PET-OMAD-S (machine-learned potential) predicts that tetragonal MgCdSe2 in #122 has an elastic constant C44 of 19.09 GPa, a Poisson's ratio (Hill average) of 0.379, a longitudinal speed of sound in a polycrystal of 3.840 km/s, a transverse speed of sound in a polycrystal of 1.697 km/s and an elastic Debye temperature of 189.8 K.
PET-MAD-S 1.6 (machine-learned potential) gives rhombohedral Ra4BiP3H4 in #160 an elastic constant C44 of 18.69 GPa, a Poisson's ratio (Hill average) of 0.342, a longitudinal speed of sound in a polycrystal of 2.671 km/s, a transverse speed of sound in a polycrystal of 1.308 km/s and an elastic Debye temperature of 143.4 K.
r2SCAN meta-GGA gives tetragonal RuCuGa2 in #123 an elastic constant C44 of 92.89 GPa, a Drude plasma energy (mean over directions) of 6.176 eV, a Drude plasma energy (in the basal plane) of 6.521 eV, a Drude plasma energy (along c) of 5.421 eV, a resistivity times mean free path, ρλ (mean over directions) of 9.413 10⁻¹⁶ Ω m² and a resistivity times mean free path, ρλ (in the basal plane) of 8.497 10⁻¹⁶ Ω m².
SevenNet-l3i5 (machine-learned potential) gives Rb5NaS2Te in P4/mmm an elastic constant C44 of 2.74 GPa, a highest zone-centre vibration of the computed cell of 329.6 cm⁻¹, a Poisson's ratio (Hill average) of 0.350, a longitudinal speed of sound in a polycrystal of 2.958 km/s, a transverse speed of sound in a polycrystal of 1.421 km/s and an elastic Debye temperature of 129.1 K.
rigid-ion Morse (force field) gives rhombohedral calcium zirconium trioxide (CaZrO3) in #161 an elastic constant C44 of 111.9 GPa, a Poisson's ratio (Hill average) of 0.295, a longitudinal speed of sound in a polycrystal of 8.202 km/s, a transverse speed of sound in a polycrystal of 4.424 km/s and an elastic Debye temperature of 620.7 K.
rev-vdW-DF2 gives cubic Ca6SnSe2S6 in #225 an elastic constant C44 of 27.29 GPa, a Poisson's ratio (Hill average) of 0.225, a longitudinal speed of sound in a polycrystal of 5.485 km/s, a transverse speed of sound in a polycrystal of 3.268 km/s and an elastic Debye temperature of 366.6 K.
DFT (PBEsol) gives ScAuIn in F-43m an elastic constant C44 of 21.18 GPa, a Poisson's ratio (Hill average) of 0.388, a longitudinal speed of sound in a polycrystal of 3.734 km/s, a transverse speed of sound in a polycrystal of 1.596 km/s and an elastic Debye temperature of 190.6 K.
PET-OMAD-S (machine-learned potential) gives tetragonal KLiCdTe2 in #119 an elastic constant C44 of 3.20 GPa, a Poisson's ratio (Hill average) of 0.327, a longitudinal speed of sound in a polycrystal of 2.558 km/s, a transverse speed of sound in a polycrystal of 1.298 km/s and an elastic Debye temperature of 139.3 K.
PET-OMAD-S (machine-learned potential) gives CsGeH3 in R3m an elastic constant C44 of 5.41 GPa, a Poisson's ratio (Hill average) of 0.234, a longitudinal speed of sound in a polycrystal of 2.245 km/s, a transverse speed of sound in a polycrystal of 1.322 km/s and an elastic Debye temperature of 163.8 K.
MACE-MPA-0 (machine-learned potential) predicts that rhombohedral Rb2SrSe2O8 in #166 has an elastic constant C44 of 16.28 GPa, a Poisson's ratio (Hill average) of 0.360, a longitudinal speed of sound in a polycrystal of 3.313 km/s, a transverse speed of sound in a polycrystal of 1.551 km/s and an elastic Debye temperature of 201.1 K.
MACE-MPA-0 (machine-learned potential) gives rhombohedral Y6NbO12 in #148 an elastic constant C44 of 61.10 GPa, a Poisson's ratio (Hill average) of 0.306, a longitudinal speed of sound in a polycrystal of 6.665 km/s, a transverse speed of sound in a polycrystal of 3.523 km/s and an elastic Debye temperature of 486.5 K.
MACE-MPA-0 (machine-learned potential) gives MnPtNi2N in P4/mmm an elastic constant C44 of 81.17 GPa, a Poisson's ratio (Hill average) of 0.314, a longitudinal speed of sound in a polycrystal of 5.301 km/s, a transverse speed of sound in a polycrystal of 2.763 km/s and an elastic Debye temperature of 410.0 K.
PET-OMat-S (machine-learned potential) predicts that rhombohedral Zn5SeTe4 in #160 has an elastic constant C44 of 18.23 GPa, a Poisson's ratio (Hill average) of 0.298, a longitudinal speed of sound in a polycrystal of 3.679 km/s, a transverse speed of sound in a polycrystal of 1.975 km/s and an elastic Debye temperature of 215.2 K.
PET-OMAD-S (machine-learned potential) predicts that AlB2-type scandium diboride in #191 has an elastic constant C44 of 169.7 GPa, a Poisson's ratio (Hill average) of 0.120, a longitudinal speed of sound in a polycrystal of 10.58 km/s, a transverse speed of sound in a polycrystal of 6.950 km/s and an elastic Debye temperature of 1058 K. Experiment gives it a Debye temperature of 1020 K (AlB2 type).
DFT (PBEsol) predicts that CsCl-type ScPt has an elastic constant C44 of 59.40 GPa, a Poisson's ratio (Hill average) of 0.368, a longitudinal speed of sound in a polycrystal of 4.290 km/s, a transverse speed of sound in a polycrystal of 1.963 km/s and an elastic Debye temperature of 254.6 K. In the lab, it shows a Debye temperature of 227 K (CsCl type, calorimetric, extrapolated to 0 K).
PET-OMat-S (machine-learned potential) predicts that tetragonal Ti3Co2Cu in #123 has an elastic constant C44 of 54.50 GPa, a Poisson's ratio (Hill average) of 0.370, a longitudinal speed of sound in a polycrystal of 5.457 km/s, a transverse speed of sound in a polycrystal of 2.480 km/s and an elastic Debye temperature of 348.4 K.
PET-MAD-S 1.6 (machine-learned potential) predicts that trigonal Cd3Hg3Se5Te in #156 has an elastic constant C44 of 10.48 GPa, a Poisson's ratio (Hill average) of 0.367, a longitudinal speed of sound in a polycrystal of 3.071 km/s, a transverse speed of sound in a polycrystal of 1.409 km/s and an elastic Debye temperature of 151.6 K.
HSEsol predicts that cubic CaLaCuGa in #216 has an elastic constant C44 of 35.70 GPa, a Poisson's ratio (Hill average) of 0.274, a longitudinal speed of sound in a polycrystal of 4.056 km/s, a transverse speed of sound in a polycrystal of 2.262 km/s and an elastic Debye temperature of 259.2 K.
PET-OMat-S (machine-learned potential) gives tetragonal SrAgCuGe2 in #119 an elastic constant C44 of 41.42 GPa, a Poisson's ratio (Hill average) of 0.269, a longitudinal speed of sound in a polycrystal of 4.119 km/s, a transverse speed of sound in a polycrystal of 2.316 km/s and an elastic Debye temperature of 280.2 K.
PET-OMat-S (machine-learned potential) predicts that trigonal TaMo4VC3 in #156 has an elastic constant C44 of 97.74 GPa, a Poisson's ratio (Hill average) of 0.283, a longitudinal speed of sound in a polycrystal of 6.523 km/s, a transverse speed of sound in a polycrystal of 3.590 km/s and an elastic Debye temperature of 512.8 K.
PET-OMAD-S (machine-learned potential) gives PtPd2Mg in P4/mmm an elastic constant C44 of 97.72 GPa, a Poisson's ratio (Hill average) of 0.342, a longitudinal speed of sound in a polycrystal of 4.564 km/s, a transverse speed of sound in a polycrystal of 2.239 km/s and an elastic Debye temperature of 304.3 K.
PET-OMat-S (machine-learned potential) gives tetragonal Mn3Fe2 in #123 an elastic constant C44 of 121.5 GPa, a Poisson's ratio (Hill average) of 0.333, a longitudinal speed of sound in a polycrystal of 5.898 km/s, a transverse speed of sound in a polycrystal of 2.952 km/s and an elastic Debye temperature of 441.0 K.
MACE-MPA-0 (machine-learned potential) gives tetragonal EuVNiAs2 in #119 (remark: doubtful: it relaxed to a cell whose proportions differ from the given one's by over 8%) an elastic constant C44 of 18.30 GPa, a Poisson's ratio (Hill average) of 0.352, a longitudinal speed of sound in a polycrystal of 3.599 km/s, a transverse speed of sound in a polycrystal of 1.720 km/s and an elastic Debye temperature of 216.2 K.
DFT (PBEsol) predicts that hexagonal KBrF2 in #194 has an elastic constant C44 of -1.40 GPa.
DFT (PBEsol) predicts that CaLaPdGa in F-43m has an elastic constant C44 of 27.04 GPa, a Poisson's ratio (Hill average) of 0.362, a longitudinal speed of sound in a polycrystal of 3.707 km/s, a transverse speed of sound in a polycrystal of 1.724 km/s and an elastic Debye temperature of 201.8 K.
DFT (PBEsol) predicts that cubic MgZrAuAg in #216 has an elastic constant C44 of 60.52 GPa, a Poisson's ratio (Hill average) of 0.352, a longitudinal speed of sound in a polycrystal of 4.220 km/s, a transverse speed of sound in a polycrystal of 2.018 km/s and an elastic Debye temperature of 256.2 K.
PET-OMat-S (machine-learned potential) predicts that rhombohedral SrNiAu2 in #160 has an elastic constant C44 of 14.30 GPa, a Poisson's ratio (Hill average) of 0.340, a longitudinal speed of sound in a polycrystal of 2.919 km/s, a transverse speed of sound in a polycrystal of 1.439 km/s and an elastic Debye temperature of 169.4 K.
MACE-MPA-0+D3(BJ) (machine-learned potential) gives trigonal ScCuSe2 in #164 an elastic constant C44 of 17.05 GPa, a Poisson's ratio (Hill average) of 0.383, a longitudinal speed of sound in a polycrystal of 4.384 km/s, a transverse speed of sound in a polycrystal of 1.912 km/s and an elastic Debye temperature of 241.9 K.
PET-OMAD-S (machine-learned potential) gives rhombohedral CsInBr2 in #166 an elastic constant C44 of 11.75 GPa, a Poisson's ratio (Hill average) of 0.335, a longitudinal speed of sound in a polycrystal of 2.405 km/s, a transverse speed of sound in a polycrystal of 1.199 km/s and an elastic Debye temperature of 117.2 K.
PET-OMat-S (machine-learned potential) predicts that Mn2GaC MAX phase has an elastic constant C44 of 98.02 GPa, a Poisson's ratio (Hill average) of 0.258, a longitudinal speed of sound in a polycrystal of 6.223 km/s, a transverse speed of sound in a polycrystal of 3.555 km/s and an elastic Debye temperature of 526.4 K.
PET-OMat-S (machine-learned potential) gives trigonal Cu2AuIn2 in #156 an elastic constant C44 of 22.90 GPa, a Poisson's ratio (Hill average) of 0.365, a longitudinal speed of sound in a polycrystal of 3.388 km/s, a transverse speed of sound in a polycrystal of 1.561 km/s and an elastic Debye temperature of 197.8 K.
DFT-LDA predicts that KMg4Sb3 in P4/mmm has an elastic constant C44 of -0.16 GPa.